Computed values

Experiment gives CaF2 (Fm-3m) a band gap of 12.0 eV (fluorite). According to hybrid DFT (HSE06), fluorite CaF$_{2}$ has a calculated largest eigenvalue gap in the neighborhood of the Fermi level of 9.450 eV and a calculated HOMO-LUMO energy gap ΔE$_{HL}$ of 9.450 eV. At the hybrid DFT (HSE06) level, a (100)-oriented CoPtCu surface (I4mm, tetragonal) (d$_{slab}$ = 5.3 Å) shows a vacuum work function of 4.75 eV. At the r2SCAN+rVV10 level, bismuth-site sodium in skippenite (Bi$_{2}$Se$_{2}$Te) (R$\bar{3}$m, rhombohedral) (1 out of 14) shows a ΔE$_{sub}$ of 0.09 eV. At the DFT (PBEsol) level, Al substituting for Ge in Hf3GeCN (P-3m1) (1 in 6) shows a ΔE$_{sub}$ of 0.36 eV. At the r2SCAN+SOC level, a (100)-oriented CuAsSe surface (Pnma, orthorhombic) (d$_{slab}$ = 17.4 Å) shows a vacuum work function of 4.44 eV. At the DFT (LDA) level, a neutral bismuth vacancy defect in Ca$_{5}$Bi$_{3}$O$_{12}$ (P$\bar{6}$2m, hexagonal) (calculated in a cell of 40 atoms) shows a mean density of states in a window of roughly ±0.4 eV centred on E$_{F}$ of 0.272 states/eV per atom. According to DFT (PBEsol), monoclinic indium gallium aluminum selenide (InGaAl4Se6) (Cm, #8) (remark: doubtful: it includes the strain energy of another functional's geometry) has a ΔE$_{mix}$ vs. C2/m GaAl$_{2}$Se$_{3}$ and C2/m InAl$_{2}$Se$_{3}$ of 2.299 meV/atom. At the DD-r2SCANH level, CuZn2P2O8 (P-1) shows a calculated HOMO-LUMO energy gap ΔE$_{HL}$ of 5.633 eV and a maximum local spin moment of 0.812 μ_B. At the DFT (r2SCAN) level, vanadium-site cadmium in tetragonal zircon BiVO$_{4}$ (1 out of 6) (remark: doubtful: it includes the strain energy of another functional's geometry) shows a ΔE$_{sub}$ of 10.17 eV. At the PET-OMAD-S+D3(BJ) (machine-learned potential) level, Sn$_{2}$BiSbS$_{5}$ (Cm, monoclinic) shows a heat of formation of -0.48 eV atom⁻¹. According to r2SCAN+D3(BJ)-ATM, neutral interstitial phosphorus in InAl$_{3}$P$_{4}$ (P$\bar{4}$m2, tetragonal) (calculated in a cell of 64 atoms) has a calculated largest eigenvalue gap in the neighborhood of the Fermi level of 1.424 eV and a calculated HOMO-LUMO energy gap ΔE$_{HL}$ of 0.000 eV. According to DFT (r2SCAN), the (010) surface of UCdO4 (Cmmm) (3.5 Å film) has an ionization energy of 6.92 eV. According to HISS, a (110)-oriented Ag$_{4}$Zn$_{5}$Al surface (P4/mmm, tetragonal) (d$_{slab}$ = 5.9 Å) has a vacuum work function of 4.37 eV. At the r2SCAN+D3(BJ)-ATM level, a neutral gallium vacancy defect (site 3 of 4) in InGa$_{4}$Al$_{2}$As$_{7}$ (R3m, rhombohedral) (calculated in a cell of 42 atoms) (remark: doubtful) shows a net spin magnetization integrated over the cell of 0.250 μ_B and a maximum local spin moment of 0.053 μ_B. According to DFT (r2SCAN), a (10$\bar{1}$0)-oriented TaAs surface (P6$_{3}$/mmc, hexagonal) (d$_{slab}$ = 8.7 Å) has a surface energy of 1.58 J/m2. At the hybrid DFT (HSE06) level, a (100)-oriented CoCu$_{5}$Al surface (I4mm, tetragonal) (d$_{slab}$ = 6.5 Å) shows a vacuum work function of 4.16 eV. At the optB88-vdW level, indium-site magnesium in Ag$_{4}$InBi (F$\bar{4}$3m, cubic) (1 out of 4) (remark: doubtful: it includes the strain energy of another functional's geometry) shows a ΔE$_{sub}$ of -0.37 eV. At the DFT (LDA) level, a (110)-oriented Pd$_{8}$AuSn$_{2}$ surface (C2/m, monoclinic) (d$_{slab}$ = 7.8 Å) shows a vacuum work function of 4.81 eV. According to HISS, a two-dimensional (2D) nanosheet of CrAlSe$_{3}$ (P2$_{1}$/m, monoclinic) (1L nanosheet) has an electron affinity χ of 4.50 eV. At the r2SCAN-L level, a (11$\bar{2}$0)-oriented GaAl$_{3}$AsSb$_{3}$ surface (P3m1, trigonal) (d$_{slab}$ = 6.4 Å) shows an ionization energy of 5.20 eV. According to DFT (PBEsol), a (100)-oriented Pd$_{2}$AgSn$_{8}$ surface (C2/m, monoclinic) (d$_{slab}$ = 8.2 Å) has a vacuum work function of 4.27 eV. At the DFT (PBEsol) level, La$_{5}$Lu$_{3}$Si$_{8}$O$_{28}$ (P1, triclinic) shows a polycrystalline shear modulus in the Voigt-Reuss-Hill approximation of 43.74 GPa, a Hill-averaged Young's modulus of 118.5 GPa, a frequency of the highest optical mode at Γ in the computed cell of 996.5 cm-1, a ΔE$_{mix}$ vs. P43212 Lu$_{2}$Si$_{2}$O$_{7}$ and P43212 La$_{2}$Si$_{2}$O$_{7}$ of 18.02 meV/atom, a ν (Hill average) of 0.354 and an isotropic aggregate V$_{P}$ of 5.915 km s⁻¹. According to DFT (PBEsol), Sc$_{2}$N (P6$_{3}$mc, hexagonal) has a compression modulus of 105 GPa. At the DFT (r2SCAN) level, silicon-site cobalt in hexagonal WSi$_{2}$ (1 out of 18) shows a lattice constant a of 4.627 Å, a length of lattice vector c of 6.479 Å, a ⟨d⟩ from the doped site to its 10 NNs of 2.555 Å and an atomic volume change ΔΩ/Ω$_{0}$ of -0.005 %.